## Cu$_3$Al$_2$ [I4/mmm]
r2SCAN+rVV10 results
remark: doubtful: it includes the strain energy of another functional's geometry
E$_f$: -0.22 eV/atom
experiment: Cu3Al2 (phase not stated): formation enthalpy -26.2 kcal/mol (298 K)

## ordered Ag$_2$GeSTe$_{1.5}$Se$_{0.5}$ [P1]
PBEsol results
E$_f$: -0.09 eV/atom

## ordered ScGa$_{0.5}$Al$_{1.5}$P$_3$ [P31m]
PBEsol results
E$_f$: -0.61 eV/atom

## HgHI [P1]
optB88-vdW results
E$_f$: -0.36 eV/atom

## Ti$_2$NbTe$_2$ [I4/mmm]
rVV10 results
E$_f$: -0.49 eV/atom

## FrPdS$_2$ [Cmcm]
PBEsol results
remark: doubtful: two programs disagree under PBEsol
E$_f$: -0.57 eV/atom

## PdAuAgSn2 [P3m1]
BEEF-vdW results
E$_f$: -0.13 eV/atom

## PbSi$_6$C [P$\bar{4}$2m]
MS2 results
remark: doubtful: it includes the strain energy of another functional's geometry
E$_f$: 0.46 eV/atom

## HgZn$_5$Te$_6$ [P3m1]
PBEsol results
E$_f$: -0.34 eV/atom

## CsRbLi$_4$I$_6$ [C2/m]
PBEsol results
E$_f$: -1.47 eV/atom

## HfZrSnSe$_6$ [R3]
BEEF-vdW results
E$_f$: -0.95 eV/atom

## NaRbTe [P$\bar{6}$2m]
r2SCAN results
E$_f$: -0.96 eV/atom

## HgMn$_3$S$_2$Te$_2$ [R3m]
r2SCAN results
remark: not the ground state
E$_f$: -0.65 eV/atom

## CaMgYWO$_6$ [Cm]
HSE06 results
E$_f$: -2.69 eV/atom

## KCdP [P4/nmm]
r2SCAN results
E$_f$: -0.47 eV/atom

## SrAlN [P4/nmm]
WC results
remark: doubtful: it includes the strain energy of another functional's geometry
E$_f$: -0.74 eV/atom